Simulation summary

Within r²SCAN, the (101) surface plane of V3Mn2Fe (space group P4/mmm) (10.8 Å thin film) (remark: doubtful) is found to have a density of states N(E) averaged over approximately EF ± 0.2 eV of 0.563 states/eV per atom, a spin polarization near EF of -9.90 % and a maximum spin magnetic moment on a single atom of 3.911 μB.
Within MGGAC, Sc2PtSn (space group P21/m) is found to have a density of states N(E) averaged over approximately EF ± 0.2 eV of 0.197 states/eV per atom.
Within PBEsol, the (10-10) surface plane of La2Sc (space group R32) (3.6 Å thin film) is found to have a density of states N(E) averaged over approximately EF ± 0.2 eV of 2.279 states/eV per atom.
Within PBEsol, the (100) surface plane of perovskite GdTiO3 (11.2 Å thin film) (remark: doubtful) is found to have a density of states N(E) averaged over approximately EF ± 0.2 eV of 0.451 states/eV per atom, a spin polarization near EF of -83.72 % and a maximum spin magnetic moment on a single atom of 6.731 μB.